When CH3N(CH)CH2 on Ni-terminated δ-Ni2Si(100), indexed with b < a < c is calculated with rev-vdW-DF2, the shortest bond from adsorbate C to surface Ni is 1.86 Å and the longest C-N bond length within the adsorbate is 1.47 Å.

We ran rev-vdW-DF2 on CHCHCHC adsorbed on Al/Ni-terminated NiAl(110) and found that its shortest bond from adsorbate C to surface Ni is 1.95 Å, its shortest bond from adsorbate C to surface Al is 2.11 Å, its longest C-C bond length within the adsorbate is 1.44 Å and its C-H bond length within the adsorbate is 1.10 Å.

When HCN adsorbed on the Ni (111) facet is calculated with rev-vdW-DF2, the shortest bond from adsorbate C to surface Ni is 1.99 Å, the shortest bond from adsorbate N to surface Ni is 1.87 Å, the C-H bond length within the adsorbate is 1.10 Å and the C-N bond length within the adsorbate is 1.32 Å.